Relaxed structures from a DFT study of these cases:
- a Si vacancy with added 3 H near the interface of Si2N2O on Si(001)
- a Si vacancy near the interface of Si2N2O on Si(001)

They can include metastable forms and reference structures, such as a clean host or a free molecule. Learned potentials proposed many of the starting structures, and made any amorphous part.

A periodic cell (H11N50O25Si160, charge -1), relaxed in r2SCAN:
246
Lattice="11.5491 0 0 0 11.5491 0 -0.0578 0.2343 28.0609" pbc="T T T"
O 7.358 7.466 0.103
N 11.33 0.233 0.168
N 3.506 3.332 0.353
Si 9.497 3.911 0.72
Si 6.538 11.485 0.673
Si 1.388 0.333 0.89
Si 5.105 3.699 0.918
Si 5.894 7.626 0.866
Si 1.371 7.767 0.909
Si 9.704 0.098 0.986
Si 10.485 7.805 0.987
Si 2.081 4.022 1.138
Si 1.909 9.81 2.03
Si 5.821 1.81 2.1
Si 9.63 5.869 2.075
Si 5.967 9.643 2.091
Si 9.533 2.062 2.248
Si 5.589 5.706 2.183
Si 9.764 9.673 2.244
Si 1.68 2.084 2.408
Si 1.933 5.978 2.361
Si 7.65 5.811 3.436
Si 3.906 9.758 3.372
Si 3.816 1.917 3.481
Si 7.631 1.989 3.585
Si 11.485 5.771 3.589
Si 7.792 9.618 3.558
Si 0.104 9.749 3.604
Si 11.369 2.041 3.737
Si 3.834 5.927 3.688
Si 3.84 0.044 4.879
Si 3.844 3.88 4.867
Si 7.679 3.937 4.889
Si 7.688 7.702 4.893
Si 0.004 7.766 4.897
Si 3.88 7.897 4.907
Si 7.705 11.58 4.901
Si 11.523 0.073 5.004
Si 11.487 3.946 5.042
Si 5.754 3.936 6.246
Si 1.937 0.069 6.289
Si 5.769 0.06 6.252
Si 1.939 3.893 6.267
Si 9.551 3.937 6.325
Si 9.618 7.749 6.257
Si 1.939 7.785 6.262
Si 5.782 7.802 6.289
Si 9.587 11.593 6.321
Si 1.938 1.994 7.645
Si 5.775 2.008 7.606
Si 1.959 5.829 7.605
Si 5.753 5.845 7.629
Si 1.918 9.695 7.649
Si 9.586 1.994 7.651
Si 9.6 5.857 7.655
Si 5.779 9.72 7.656
Si 9.583 9.66 7.651
Si -0.013 1.997 8.976
Si 3.861 2.02 8.991
Si 7.673 2.006 9.01
Si 0.015 5.811 8.952
Si 3.844 5.813 9.011
Si 7.679 5.841 9.004
Si 3.851 9.718 9.018
Si 7.682 9.718 9.038
Si 11.529 9.675 8.986
Si 0.015 7.721 10.31
Si 3.846 7.754 10.326
Si 7.657 7.763 10.345
Si 11.519 11.62 10.319
Si 3.877 0.126 10.37
Si 7.664 0.107 10.394
Si -0.008 3.914 10.356
Si 3.861 3.902 10.415
Si 7.675 3.919 10.388
Si 9.625 7.723 11.63
Si 1.899 0.143 11.652
Si 9.623 0.107 11.712
Si 1.889 3.915 11.75
Si 9.626 3.88 11.745
Si 5.739 7.722 11.71
Si 1.931 7.762 11.684
Si 5.768 0.195 11.794
Si 5.786 3.818 11.792
Si 9.633 9.655 12.937
Si 1.916 9.753 12.94
Si 9.586 5.844 13.046
Si 5.719 9.7 12.957
Si 1.826 1.993 13.127
Si 5.759 5.782 13.087
Si 1.923 5.865 13.094
Si 9.69 1.975 13.185
Si 5.629 2.025 13.315
H 3.185 1.977 13.758
Si 7.676 9.533 14.202
Si 3.796 9.693 14.316
Si 0.01 9.828 14.267
Si 7.716 1.93 14.437
Si 11.502 5.986 14.382
Si 7.684 5.75 14.453
Si 3.855 5.809 14.487
Si 0.012 2.046 14.678
H 3.952 1.118 15.502
H 3.296 2.903 15.64
Si 7.669 11.376 15.571
Si 7.617 7.721 15.712
Si 3.779 7.806 15.706
Si -0.013 7.998 15.654
Si 7.829 3.847 15.871
Si 0.035 4.194 15.855
Si 11.459 11.499 15.929
Si 3.836 11.283 16.016
Si 3.782 4.184 16.213
Si 9.565 8.216 16.903
Si 5.91 10.622 16.925
Si 5.675 8.14 17.045
Si 1.845 7.879 17.092
Si 9.372 11.119 17.147
Si 5.907 3.66 17.215
Si 9.74 4.412 17.303
Si 1.826 11.085 17.272
Si 1.798 4.713 17.382
O 9.296 0.999 18.004
N 1.869 9.435 18.008
N 9.104 9.589 18.049
N 1.65 6.354 18.071
N 6.087 2.176 18.26
H 10.08 3.353 18.28
O 5.325 7.242 18.422
O 1.49 3.53 18.513
Si 9.768 6.58 18.464
N 1.926 0.666 18.607
N 6.322 4.679 18.627
Si 6.165 0.477 18.72
N 8.255 7.157 19.09
Si 1.726 2.214 19.416
Si 5.513 5.962 19.419
Si 8.857 1.448 19.484
Si 6.644 3.247 19.5
Si 8.295 8.852 19.471
N 4.855 11.214 19.609
Si 3.313 0.348 19.707
Si 1.092 6.581 19.715
N 10.995 7.051 19.679
Si 1.637 9.462 19.705
N 7.505 0.469 19.88
H 7.914 6.678 19.918
O 6.81 9.379 19.94
N 3.37 2.055 19.965
N 8.244 3.004 19.969
N 4.111 5.135 20
O 0.061 9.673 20.058
N 2.089 7.925 20.372
O 10.127 1.163 20.453
N 2.514 10.638 20.612
Si 4.119 3.413 20.661
Si 10.826 8.414 20.736
Si 5.507 10.011 20.746
O 5.711 3.113 20.843
N 1.335 5.322 20.796
O 6.269 6.47 20.833
N 0.808 2.49 20.945
N 9.208 8.795 20.951
Si 2.999 5.475 21.243
N 4.722 8.59 21.437
Si 7.493 0.336 21.593
Si 10.846 2.069 21.594
Si 8.43 3.263 21.68
O 10.041 3.496 21.792
Si 1.34 3.904 21.787
Si 3.072 8.133 21.82
N 3.057 3.879 21.877
N 6.026 11.133 21.991
H 7.689 4.437 22.119
Si 5.905 7.45 22.104
O -0.035 8.211 22.2
Si 2.418 10.782 22.284
N 8.71 10.98 22.35
N 8.033 1.772 22.495
N 3.053 6.581 22.524
Si 8.671 9.296 22.491
O 3.608 11.734 22.728
N 7.158 8.476 22.758
O 1.069 11.42 22.854
N 2.594 9.265 23
Si 5.132 0.324 23.217
N 10.749 1.425 23.22
Si 9.132 0.721 23.415
N 5.169 2.036 23.384
H 6.047 2.537 23.408
N 0.805 4.261 23.441
N 5.38 6.384 23.466
H 6.771 8.809 23.642
Si 11.092 8.081 23.758
Si 0.808 1.087 23.893
O 7.947 6.059 23.862
N 10.532 6.5 23.941
N 9.721 9.124 23.928
N 2.198 2.123 23.962
Si 3.774 5.973 23.993
Si 3.873 2.606 24.299
N 3.494 4.314 24.445
Si 11.317 5.103 24.426
Si 6.526 5.966 24.609
Si 1.889 3.677 24.671
Si 2.193 9.367 24.653
Si 9.208 5.942 24.822
N 5.404 11.355 24.815
N 0.875 8.224 24.856
N 8.515 11.57 24.912
N 9.871 4.353 25.016
H 1.781 10.703 24.966
H 5.222 10.407 25.12
O 6.551 4.465 25.222
Si 9.198 10.038 25.289
N 3.208 6.788 25.409
O 0.563 0.72 25.457
O 3.457 9.301 25.745
O 6.436 7.111 25.774
N 0.668 5.537 25.877
Si 1.511 6.987 25.878
N 4.125 2.075 25.967
Si 5.414 0.971 26.07
N 6.858 1.955 26.146
O 8.071 9.194 26.121
O 8.917 6.686 26.239
N 9.789 1.741 26.326
N 1.63 3.242 26.337
O 10.41 10.493 26.286
Si 8.253 0.983 26.374
Si 9.759 3.436 26.446
Si 10.974 0.481 26.547
Si 6.873 3.623 26.598
Si 7.699 7.703 26.606
Si 3.553 7.944 26.652
Si 2.941 2.434 27.143
Si 0.796 4.422 27.26
N 8.367 3.885 27.364
N 1.993 7.671 27.393
O 5.445 11.652 27.456
O 5.779 4.242 27.573
H 10.03 8.18 27.633
N 10.787 3.984 27.694
O 4.722 8.022 27.728
O 2.409 1.012 27.781
N 8.141 0.288 28.005

A periodic cell (H11N50O25Si160, net moment 1 μB), relaxed in r2SCAN:
246
Lattice="11.5491 0 0 0 11.5491 0 -0.0578 0.2343 28.0609" pbc="T T T"
O 7.359 7.465 0.109
N 11.327 0.234 0.172
N 3.502 3.332 0.358
Si 9.492 3.912 0.718
Si 6.537 11.483 0.673
Si 1.384 0.333 0.891
Si 5.102 3.7 0.917
Si 5.894 7.625 0.868
Si 1.369 7.768 0.91
Si 9.701 0.099 0.986
Si 10.483 7.806 0.986
Si 2.078 4.024 1.139
Si 1.906 9.81 2.03
Si 5.819 1.811 2.098
Si 9.626 5.87 2.071
Si 5.965 9.643 2.091
Si 9.529 2.064 2.247
Si 5.588 5.705 2.183
Si 9.761 9.673 2.243
Si 1.677 2.086 2.408
Si 1.93 5.98 2.361
Si 7.649 5.811 3.434
Si 3.904 9.758 3.368
Si 3.814 1.917 3.477
Si 7.628 1.99 3.583
Si 11.48 5.771 3.584
Si 7.79 9.618 3.557
Si 0.101 9.749 3.601
Si 11.365 2.041 3.734
Si 3.833 5.927 3.686
Si 3.838 0.044 4.875
Si 3.842 3.88 4.861
Si 7.679 3.938 4.885
Si 7.686 7.702 4.892
Si -0.002 7.765 4.891
Si 3.876 7.897 4.902
Si 7.706 11.58 4.898
Si 11.521 0.073 4.999
Si 11.486 3.947 5.036
Si 5.768 0.059 6.244
Si 5.753 3.939 6.238
Si 1.935 0.069 6.282
Si 1.937 3.894 6.259
Si 9.552 3.937 6.321
Si 9.615 7.749 6.256
Si 1.933 7.784 6.252
Si 5.778 7.803 6.283
Si 9.588 11.594 6.317
Si 1.934 1.994 7.636
Si 5.777 2.009 7.594
Si 9.598 1.995 7.646
Si 1.95 5.83 7.593
Si 5.747 5.845 7.622
Si 1.907 9.693 7.637
Si 5.774 9.72 7.649
Si 9.587 9.662 7.647
Si 9.603 5.854 7.652
Si -0.005 1.998 8.981
Si 3.862 2.021 8.973
Si 7.678 2.007 8.993
Si 0.016 5.811 8.952
Si 3.833 5.823 8.995
Si 7.678 5.851 8.992
Si -0.019 9.677 8.988
Si 3.838 9.707 9
Si 7.682 9.707 9.024
Si 3.853 0.119 10.337
Si 0.013 7.721 10.306
Si 3.835 7.754 10.324
Si 7.658 7.763 10.348
Si -0.014 11.624 10.326
Si 7.702 0.101 10.364
Si 0.007 3.912 10.363
Si 3.838 3.908 10.388
Si 7.71 3.925 10.364
Si 9.626 7.725 11.628
Si 1.916 0.145 11.678
Si 9.637 0.102 11.717
Si 5.787 3.917 11.716
Si 9.64 3.891 11.75
Si 5.732 7.721 11.701
Si 1.924 7.762 11.684
Si 5.771 11.641 11.704
Si 1.906 3.916 11.777
Si 1.913 9.746 12.947
Si 9.637 9.653 12.941
Si 9.59 5.853 13.05
Si 5.716 9.674 12.977
Si 1.792 1.995 13.128
Si 5.869 2.011 13.08
Si 5.758 5.808 13.109
Si 1.923 5.874 13.105
Si 9.693 1.979 13.177
H 4.622 2.059 13.894
Si 7.683 9.53 14.205
Si 3.786 9.69 14.325
Si 0.009 9.829 14.276
Si 11.501 5.991 14.389
Si 7.759 1.926 14.517
Si 3.849 5.825 14.501
Si 7.691 5.763 14.459
Si 0.004 2.048 14.702
H 3.897 1.114 15.517
H 3.306 2.929 15.579
Si 7.658 11.354 15.594
Si 7.614 7.729 15.729
Si 3.777 7.813 15.723
Si -0.015 8.001 15.664
Si 7.816 3.877 15.899
Si 0.024 4.201 15.864
Si 11.451 11.495 15.941
Si 3.82 11.275 16.025
Si 3.77 4.193 16.218
Si 9.566 8.218 16.916
Si 5.893 10.625 16.946
Si 1.84 7.88 17.105
Si 5.67 8.143 17.062
Si 5.893 3.664 17.24
Si 9.369 11.119 17.167
Si 9.738 4.416 17.32
Si 1.815 11.084 17.289
Si 1.784 4.713 17.392
O 9.287 1.004 18.008
N 1.863 9.435 18.015
N 1.646 6.352 18.077
N 9.102 9.589 18.057
N 6.083 2.181 18.267
H 10.074 3.345 18.283
O 5.319 7.242 18.43
O 1.485 3.526 18.513
Si 9.766 6.584 18.48
N 1.922 0.666 18.613
N 6.316 4.683 18.637
Si 6.159 0.483 18.739
N 8.25 7.158 19.092
Si 1.722 2.215 19.427
Si 5.506 5.965 19.435
Si 8.854 1.452 19.494
Si 6.644 3.251 19.513
Si 8.29 8.851 19.485
N 4.85 11.214 19.616
Si 3.308 0.348 19.719
Si 1.09 6.58 19.728
N 10.993 7.05 19.687
Si 1.63 9.461 19.716
N 7.502 0.473 19.887
H 7.905 6.678 19.919
O 6.804 9.382 19.938
N 3.368 2.056 19.967
N 8.244 3.009 19.975
N 4.106 5.134 20.007
O 0.053 9.67 20.058
N 2.086 7.924 20.377
O 10.127 1.164 20.453
N 2.507 10.638 20.618
Si 4.115 3.411 20.672
Si 10.822 8.414 20.747
N 1.332 5.317 20.801
O 6.269 6.473 20.841
Si 5.504 10.01 20.758
N 0.806 2.489 20.949
O 5.708 3.113 20.851
N 9.203 8.791 20.959
Si 2.995 5.473 21.254
N 4.719 8.588 21.441
Si 7.492 0.336 21.603
Si 10.845 2.067 21.6
Si 8.431 3.266 21.69
O 10.043 3.495 21.794
Si 1.336 3.902 21.797
Si 3.069 8.132 21.83
N 3.054 3.877 21.885
N 6.024 11.134 21.996
H 7.689 4.44 22.126
Si 5.902 7.451 22.116
O -0.035 8.214 22.207
Si 2.416 10.783 22.293
N 8.711 10.98 22.352
N 8.034 1.773 22.499
N 3.049 6.581 22.531
Si 8.668 9.297 22.501
O 3.607 0.191 22.721
N 7.152 8.482 22.763
O 1.066 11.42 22.859
N 2.594 9.267 23.007
Si 5.127 0.326 23.222
N 10.748 1.425 23.225
Si 9.133 0.719 23.421
N 5.167 2.038 23.387
H 6.047 2.534 23.428
N 0.801 4.259 23.446
N 5.377 6.384 23.471
H 6.761 8.823 23.643
Si 11.09 8.082 23.766
Si 0.807 1.087 23.9
O 7.943 6.064 23.864
N 10.53 6.501 23.943
N 9.719 9.124 23.934
N 2.196 2.124 23.966
Si 3.771 5.972 24.001
Si 3.871 2.607 24.305
N 3.491 4.314 24.45
Si 11.314 5.104 24.43
Si 6.524 5.966 24.614
Si 1.886 3.676 24.677
Si 2.191 9.369 24.661
Si 9.205 5.944 24.823
N 5.396 11.354 24.818
N 0.873 8.226 24.862
N 8.511 11.568 24.915
N 9.867 4.353 25.016
H 1.782 10.706 24.971
H 5.211 10.407 25.123
O 6.55 4.463 25.222
Si 9.195 10.037 25.296
N 3.206 6.788 25.415
O 0.562 0.719 25.462
O 6.432 7.107 25.781
O 3.455 9.302 25.752
N 0.666 5.537 25.88
Si 1.509 6.987 25.882
N 4.123 2.075 25.972
Si 5.41 0.97 26.073
N 6.854 1.953 26.149
O 8.067 9.194 26.126
O 8.915 6.686 26.242
N 9.786 1.741 26.327
N 1.627 3.241 26.342
O 10.407 10.493 26.292
Si 8.25 0.983 26.375
Si 9.756 3.435 26.446
Si 10.971 0.481 26.55
Si 6.87 3.622 26.598
Si 7.697 7.702 26.61
Si 3.552 7.944 26.657
Si 2.939 2.433 27.147
Si 0.792 4.422 27.262
N 8.364 3.884 27.365
N 1.991 7.671 27.398
O 5.442 11.65 27.46
O 5.776 4.243 27.572
H 10.029 8.18 27.633
N 10.783 3.984 27.696
O 4.719 8.021 27.735
O 2.408 1.011 27.786
N 8.138 0.287 28.008

A periodic cell (H11N50O25Si160, net moment 1 μB), relaxed in r2SCAN:
246
Lattice="11.5491 0 0 0 11.5491 0 -0.0578 0.2343 28.0609" pbc="T T T"
O 7.358 7.46 0.101
N 11.327 0.237 0.172
N 3.501 3.337 0.358
Si 9.494 3.92 0.721
Si 6.538 11.487 0.672
Si 1.383 0.336 0.895
Si 5.101 3.704 0.92
Si 5.898 7.626 0.868
Si 1.367 7.769 0.911
Si 9.701 0.105 0.988
Si 10.48 7.812 0.991
Si 2.076 4.028 1.142
Si 1.901 9.812 2.036
Si 5.815 1.815 2.099
Si 9.624 5.878 2.082
Si 5.965 9.646 2.091
Si 9.528 2.071 2.249
Si 5.584 5.71 2.188
Si 9.76 9.68 2.25
Si 1.673 2.092 2.411
Si 1.92 5.985 2.372
Si 7.642 5.82 3.442
Si 3.903 9.765 3.372
Si 3.811 1.926 3.481
Si 7.623 1.998 3.584
Si 11.471 5.789 3.608
Si 7.785 9.627 3.561
Si 0.096 9.759 3.613
Si 11.362 2.054 3.741
Si 3.828 5.937 3.693
Si 7.697 0.041 4.901
Si 3.835 0.054 4.878
Si 3.836 3.888 4.867
Si 7.669 3.944 4.89
Si 7.674 7.714 4.899
Si 11.533 7.787 4.923
Si 3.871 7.909 4.911
Si 11.515 0.087 5.008
Si 11.475 3.955 5.053
Si 5.746 3.947 6.248
Si 1.933 0.083 6.288
Si 5.761 0.074 6.253
Si 9.576 0.058 6.321
Si 1.932 3.905 6.269
Si 9.534 3.943 6.333
Si 1.933 7.804 6.271
Si 5.772 7.821 6.298
Si 9.585 7.774 6.283
Si 1.93 2.005 7.647
Si 5.765 2.02 7.609
Si 1.951 5.842 7.603
Si 5.744 5.857 7.628
Si 9.569 1.998 7.66
Si 9.583 5.864 7.661
Si 1.909 9.718 7.657
Si 5.766 9.743 7.668
Si 9.546 9.698 7.678
Si 0.005 5.817 8.944
Si 3.855 2.036 8.995
Si 7.652 2.021 9.027
Si 11.525 1.994 8.97
Si 3.838 5.837 9.007
Si 7.663 5.867 9.012
Si 3.843 9.745 9.033
Si 11.511 9.674 8.978
Si 7.641 9.783 9.087
Si -0.015 3.913 10.337
Si 0.016 7.72 10.303
Si 3.846 7.775 10.326
Si 7.67 7.8 10.341
Si 11.479 11.61 10.304
Si 3.839 0.158 10.396
Si 3.847 3.924 10.407
Si 7.692 3.936 10.391
Si 7.59 0.183 10.494
Si 1.848 0.102 11.639
Si 9.635 7.732 11.627
Si 9.604 0.109 11.723
Si 1.876 3.91 11.73
Si 9.64 3.896 11.747
Si 1.931 7.747 11.677
Si 5.757 7.81 11.684
Si 5.785 3.966 11.772
Si 5.647 0.275 11.936
Si 1.911 9.72 12.946
Si 9.633 9.656 12.941
Si 9.621 5.857 13.046
Si 5.699 9.728 13.011
Si 1.779 1.963 13.071
Si 1.955 5.842 13.079
Si 5.808 5.907 13.074
Si 9.712 1.981 13.169
Si 5.742 2.287 13.438
H 3.113 1.873 13.714
Si 7.684 9.533 14.21
Si 3.773 9.548 14.343
Si 0.008 9.817 14.271
Si 3.909 5.69 14.443
Si -0.007 5.987 14.381
Si 7.82 1.962 14.543
Si 7.734 5.756 14.46
Si 0.025 2.031 14.689
Si 4.42 3.514 15.319
H 3.965 0.943 15.354
Si 7.679 11.361 15.594
H 3.162 2.829 15.712
Si 3.787 7.656 15.744
Si 7.644 7.717 15.723
Si 0.002 7.993 15.663
Si 0.098 4.187 15.838
Si 7.988 3.887 15.933
Si 11.468 11.482 15.935
Si 3.84 11.171 16.009
Si 9.585 8.208 16.919
Si 5.918 10.569 16.931
Si 5.691 8.092 17.044
Si 6.02 3.543 17.127
Si 1.848 7.861 17.112
Si 9.386 11.109 17.164
Si 1.834 11.069 17.279
Si 9.864 4.423 17.356
Si 1.836 4.737 17.394
O 9.304 0.998 17.999
N 1.888 9.421 18.012
N 1.621 6.357 18.096
N 9.115 9.581 18.056
N 6.132 2.109 18.219
H 10.178 3.341 18.317
O 5.34 7.219 18.425
O 1.543 3.517 18.488
Si 9.797 6.584 18.495
N 1.938 0.651 18.601
N 6.242 4.613 18.554
Si 6.184 0.424 18.721
N 8.267 7.142 19.09
Si 1.736 2.203 19.412
Si 5.497 5.918 19.395
Si 8.855 1.44 19.481
Si 6.625 3.209 19.464
Si 8.3 8.84 19.48
N 4.861 11.189 19.604
Si 3.323 0.333 19.712
N 10.999 7.054 19.712
Si 1.647 9.453 19.714
Si 1.091 6.58 19.752
N 7.518 0.441 19.878
N 8.231 3 19.942
H 7.908 6.664 19.912
O 6.81 9.36 19.933
N 3.375 2.037 19.966
N 4.099 5.115 20.001
O 0.069 9.674 20.047
O 10.126 1.157 20.445
N 2.092 7.92 20.388
N 2.523 10.629 20.618
Si 4.115 3.397 20.662
O 5.707 3.084 20.813
N 1.337 5.307 20.807
O 6.269 6.426 20.809
Si 10.833 8.43 20.752
Si 5.51 9.988 20.753
N 0.808 2.484 20.932
N 9.212 8.797 20.955
Si 3.001 5.46 21.257
N 4.729 8.561 21.429
Si 7.495 0.319 21.594
Si 10.844 2.065 21.586
Si 8.42 3.257 21.66
O 10.033 3.49 21.768
Si 1.342 3.888 21.795
Si 3.08 8.123 21.835
N 3.06 3.862 21.883
N 6.024 11.12 21.989
H 7.677 4.429 22.101
Si 5.912 7.414 22.085
O -0.026 8.241 22.214
Si 2.425 10.778 22.292
N 8.709 10.97 22.358
N 8.034 1.765 22.478
N 3.051 6.57 22.533
Si 8.669 9.286 22.499
O 3.611 0.192 22.719
N 7.16 8.452 22.74
O 1.071 11.412 22.854
N 2.615 9.264 23.01
Si 5.133 0.323 23.217
N 10.749 1.424 23.211
Si 9.132 0.719 23.413
N 5.17 2.036 23.382
H 6.05 2.532 23.433
N 0.801 4.248 23.441
N 5.384 6.362 23.455
H 6.765 8.768 23.627
Si 11.095 8.088 23.77
Si 0.806 1.081 23.892
O 7.951 6.052 23.857
N 10.54 6.503 23.936
N 9.714 9.118 23.939
N 2.195 2.117 23.965
Si 3.778 5.964 24
Si 3.871 2.601 24.301
N 3.49 4.308 24.45
Si 11.32 5.103 24.424
Si 6.531 5.959 24.605
Si 1.885 3.67 24.677
Si 2.203 9.37 24.663
Si 9.213 5.947 24.818
N 5.405 11.356 24.814
N 0.88 8.23 24.864
N 8.515 11.577 24.913
N 9.874 4.358 25.017
H 1.798 10.711 24.964
H 5.242 10.405 25.119
O 6.552 4.461 25.223
Si 9.19 10.042 25.295
N 3.215 6.789 25.412
O 0.555 0.712 25.454
O 6.435 7.109 25.764
O 3.459 9.302 25.759
N 0.676 5.534 25.872
Si 1.516 6.986 25.88
N 4.123 2.072 25.971
Si 5.413 0.97 26.072
O 8.056 9.202 26.123
N 6.855 1.957 26.152
O 8.919 6.697 26.232
N 9.789 1.748 26.331
N 1.625 3.236 26.343
O 10.399 10.495 26.296
Si 8.253 0.989 26.376
Si 9.758 3.442 26.448
Si 10.97 0.483 26.549
Si 6.871 3.625 26.602
Si 7.695 7.705 26.602
Si 3.556 7.942 26.659
Si 2.94 2.433 27.148
Si 0.795 4.425 27.26
N 8.366 3.892 27.367
N 1.996 7.664 27.4
O 5.445 11.649 27.458
O 5.777 4.248 27.576
H 10.021 8.186 27.639
N 10.784 3.995 27.697
O 4.724 8.018 27.735
O 2.41 1.012 27.792
N 8.14 0.293 28.009

A periodic cell (H11N50O25Si160, net moment 1 μB), relaxed in r2SCAN:
246
Lattice="11.5491 0 0 0 11.5491 0 -0.0578 0.2343 28.0609" pbc="T T T"
O 7.358 7.468 0.109
N 11.328 0.226 0.174
N 3.503 3.317 0.363
Si 9.495 3.903 0.724
Si 6.538 11.474 0.671
Si 1.385 0.321 0.894
Si 5.103 3.688 0.921
Si 5.894 7.619 0.871
Si 1.37 7.756 0.918
Si 9.702 0.086 0.988
Si 10.484 7.791 0.995
Si 2.079 4.008 1.147
Si 1.9 9.794 2.046
Si 5.82 1.796 2.101
Si 9.628 5.855 2.083
Si 5.964 9.633 2.097
Si 5.589 5.693 2.184
Si 9.53 2.049 2.251
Si 9.761 9.658 2.251
Si 1.68 2.068 2.414
Si 1.932 5.964 2.368
Si 7.646 5.79 3.44
Si 3.904 9.736 3.381
Si 3.816 1.894 3.483
Si 7.628 1.968 3.588
Si 11.484 5.747 3.595
Si 7.788 9.597 3.566
Si 0.094 9.721 3.623
Si 11.366 2.014 3.741
Si 3.835 5.904 3.692
Si 3.844 3.855 4.868
Si 7.676 3.915 4.892
Si -0.007 7.728 4.919
Si 7.682 7.676 4.901
Si 3.877 7.87 4.915
Si 3.837 11.572 4.885
Si 7.703 11.559 4.906
Si 11.517 0.05 5.016
Si 11.488 3.919 5.044
Si 1.94 3.862 6.267
Si 5.752 3.908 6.25
Si 9.551 3.906 6.324
Si 1.939 7.749 6.271
Si 9.6 7.701 6.282
Si 5.778 7.767 6.301
Si 1.935 11.59 6.294
Si 5.766 11.582 6.257
Si 9.579 11.567 6.332
Si 1.934 1.966 7.649
Si 5.771 1.98 7.611
Si 1.957 5.788 7.613
Si 5.745 5.806 7.645
Si 1.916 9.662 7.649
Si 9.582 1.974 7.658
Si 9.579 5.796 7.688
Si 9.585 9.626 7.653
Si 5.779 9.689 7.658
Si -0.017 1.982 8.979
Si 3.858 1.987 8.995
Si 7.665 1.973 9.019
Si 0.013 5.788 8.958
Si 3.839 5.767 9.029
Si 7.649 5.752 9.05
Si -0.018 9.649 8.988
Si 3.85 9.672 9.016
Si 7.685 9.658 9.032
Si 0.029 7.7 10.315
Si 3.846 7.711 10.333
Si 7.677 7.7 10.34
Si 11.526 11.601 10.311
Si 3.827 3.85 10.445
Si 11.521 3.898 10.362
Si 3.869 11.633 10.356
Si 7.711 11.608 10.365
Si 7.611 3.823 10.485
Si 1.899 0.129 11.646
Si 9.641 7.697 11.629
Si 5.761 7.598 11.68
Si 1.94 7.759 11.701
Si 5.801 11.568 11.72
Si 9.645 11.629 11.717
Si 1.859 3.918 11.77
Si 9.613 3.872 11.759
Si 5.674 3.705 11.931
Si 5.768 9.559 12.91
Si 9.672 9.629 12.936
Si 1.956 9.761 12.95
Si 1.806 1.982 13.119
Si 5.743 5.725 13.146
Si 9.585 5.837 13.062
Si 1.921 5.872 13.115
Si 9.723 1.969 13.168
Si 5.771 1.716 13.376
H 3.12 1.949 13.822
Si 7.712 9.502 14.185
Si 0.044 9.825 14.276
Si 3.883 9.791 14.273
Si 11.5 5.991 14.397
Si 7.827 1.895 14.525
Si 7.691 5.745 14.48
Si 3.839 5.892 14.526
Si 0.017 2.054 14.698
Si 4.496 0.286 15.3
H 3.385 2.937 15.628
Si 7.79 11.332 15.571
Si 7.613 7.729 15.733
Si 3.774 7.927 15.719
Si -0.016 8.005 15.668
Si 7.848 3.856 15.909
Si 0.043 4.206 15.873
Si 11.431 11.505 15.925
Si 3.795 4.237 16.238
H 2.944 11.343 16.469
Si 5.942 10.729 16.838
Si 9.567 8.216 16.917
Si 5.667 8.203 17.049
Si 1.84 7.921 17.104
Si 5.913 3.703 17.239
Si 9.412 11.105 17.187
Si 9.761 4.412 17.337
Si 1.697 11.123 17.336
Si 1.802 4.738 17.4
O 9.304 1.002 18.006
N 1.853 9.482 18.022
N 1.663 6.385 18.073
N 9.13 9.584 18.071
N 6.081 2.226 18.269
H 10.11 3.345 18.3
O 5.324 7.285 18.416
O 1.497 3.559 18.527
Si 9.777 6.586 18.483
N 1.896 0.697 18.634
N 6.335 4.723 18.636
Si 6.161 0.522 18.697
N 8.262 7.16 19.098
Si 1.723 2.247 19.441
Si 5.512 6.004 19.422
Si 8.859 1.469 19.485
Si 6.652 3.287 19.512
Si 8.299 8.854 19.486
N 4.853 11.228 19.562
Si 3.314 0.371 19.707
Si 1.101 6.605 19.724
N 11.005 7.074 19.681
Si 1.64 9.486 19.73
N 7.499 0.494 19.865
H 7.917 6.679 19.924
O 6.81 9.4 19.915
N 3.376 2.077 19.964
N 8.252 3.028 19.969
N 4.114 5.163 19.996
O 0.064 9.694 20.08
N 2.097 7.947 20.375
O 10.131 1.185 20.451
N 2.529 10.66 20.622
Si 4.124 3.437 20.663
Si 5.503 10.03 20.726
O 5.716 3.147 20.85
N 1.339 5.343 20.799
O 6.272 6.503 20.834
Si 10.829 8.429 20.751
N 0.809 2.515 20.956
N 9.207 8.8 20.963
Si 3.004 5.497 21.246
N 4.724 8.611 21.431
Si 7.489 0.353 21.583
Si 10.845 2.086 21.602
Si 8.433 3.282 21.686
O 10.043 3.514 21.798
Si 1.342 3.929 21.8
Si 3.079 8.152 21.83
N 3.061 3.901 21.876
N 6.014 11.158 21.966
H 7.69 4.456 22.12
Si 5.903 7.472 22.114
O -0.03 8.215 22.209
Si 2.423 10.802 22.297
N 8.701 10.994 22.343
N 8.033 1.786 22.488
N 3.057 6.6 22.527
Si 8.668 9.311 22.5
O 3.608 0.209 22.739
N 7.152 8.5 22.764
O 1.069 11.435 22.855
N 2.598 9.283 23.008
Si 5.136 0.34 23.214
N 10.745 1.437 23.222
Si 9.128 0.73 23.414
N 5.171 2.051 23.385
H 6.048 2.553 23.425
N 0.808 4.281 23.448
N 5.381 6.397 23.468
H 6.759 8.845 23.642
Si 11.092 8.09 23.767
Si 0.806 1.1 23.898
O 7.946 6.072 23.863
N 9.723 9.138 23.928
N 2.194 2.14 23.961
Si 3.775 5.984 23.998
N 10.531 6.511 23.952
Si 3.871 2.614 24.303
N 3.497 4.324 24.449
Si 11.316 5.114 24.437
Si 6.526 5.976 24.613
Si 1.89 3.69 24.68
Si 2.193 9.378 24.663
Si 9.205 5.949 24.827
N 5.415 11.36 24.806
N 0.877 8.232 24.862
N 8.514 11.577 24.911
N 9.87 4.359 25.02
H 1.78 10.714 24.971
H 5.228 10.412 25.107
O 6.554 4.474 25.226
Si 9.197 10.046 25.293
N 3.208 6.797 25.413
O 0.562 0.729 25.46
O 6.432 7.12 25.778
O 3.455 9.31 25.756
N 0.671 5.54 25.886
Si 1.511 6.992 25.885
N 4.122 2.069 25.968
Si 5.415 0.971 26.069
N 6.857 1.957 26.149
O 8.073 9.199 26.125
O 8.912 6.689 26.245
N 9.788 1.744 26.332
N 1.631 3.244 26.343
O 10.41 10.498 26.288
Si 8.252 0.986 26.376
Si 9.758 3.439 26.449
Si 10.974 0.485 26.551
Si 6.872 3.626 26.6
Si 7.697 7.709 26.611
Si 3.553 7.951 26.659
Si 2.938 2.425 27.146
Si 0.796 4.421 27.268
N 8.365 3.886 27.369
N 1.993 7.673 27.402
O 5.447 11.646 27.453
O 5.773 4.236 27.575
H 10.031 8.166 27.641
N 10.785 3.984 27.699
O 4.72 8.02 27.737
O 2.403 1.002 27.784
N 8.14 0.281 28.006
